First-principles data

InNbO4 (P2/c), (001) surface, 5.1 Å film / r2SCAN / ionization potential (IP): 7.2 eV
epsilon-Ti2N (001) surface (P4_2/mnm), 4.6 Å film / PBE / density of electronic states g(E) within roughly 0.2 eV on either side of the Fermi level: 1.078 states/eV per atom
BiSbTe3 (R3m), 2D form, 2 layers / PBEsol+D3(BJ) (remark: doubtful) / ionization potential (IP): 4.8 eV
TaNbP2 (Imm2), neutral P vacancy (VP) (next to 4 Nb and 2 Ta), 36-atom cell / PBE (remark: doubtful) / total spin magnetic moment of the cell: 0.191 μ_B / largest local magnetic moment (spin contribution): 0.016 μ_B
TiCoNiSi6 (I4mm) / LDA / unit-cell parameter a: 3.602 Å / c-axis lattice parameter: 18.84 Å / mass density: 4.537 g/cm^3 / avg. NN distance r_NN: 2.318 Å / shortest nearest-neighbor distance: 2.239 Å
monoclinic InSe (C2/m), sheet, 2 layers / HSE06@PBE / ionization potential (IP): 5.8 eV
Co2GeSi (P21), (100) surface, 9.1 Å film / PBEsol / work function: 4.6 eV
PtRu2GaAl2 (Cmmm), (100) surface, 4.2 Å film / LDA (remark: doubtful) / density of states at the Fermi level: 0.965 states/eV per atom
VMoN2 (P-3m1) / PBE / unit-cell parameter a: 5.621 Å / c-axis lattice parameter: 5.502 Å
Sn2Si3Ge5 (Cm), B substitutional on Si (BSi) (site 3 of 3), 1 in 9 / PW91 / calculated highest occupied to lowest unoccupied eigenvalue gap: 0.000 eV
ThAu2 (P6/mmm), neutral He in an interstitial position (He_i), 36-atom cell, Th-rich / MACE-MPA-0 (machine-learned potential) / defect formation enthalpy ΔH_f: 0.5 eV
Hf2GeSiO8 (I-4), neutral Si-on-Hf antisite (SiHf) (site 1 of 2), 24-atom cell / PBEsol / average outward relaxation of the first-neighbor shell around the defect: -0.069 Å / maximum host-atom displacement: 0.285 Å
Pt4SSe7, Fe substituting for Pt (site 1 of 3) in a sheet, 1 in 8 / PBEsol (remark: doubtful) / ionization potential (IP): 5.2 eV
Hf2TiC3 (110) surface (I4/mmm), 11.3 Å film / vdW-DF-cx / work function: 4.3 eV
HfTaNbC3 (Imm2) / PET-OMAD-S (machine-learned potential) (remark: without LO-TO splitting) / highest-frequency Γ mode without LO–TO splitting: 648 cm-1
Nb3Mo3Al2 (Pmm2) / LDA (remark: doubtful) / density of electronic states g(E) within roughly 0.4 eV on either side of the Fermi level: 0.807 states/eV per atom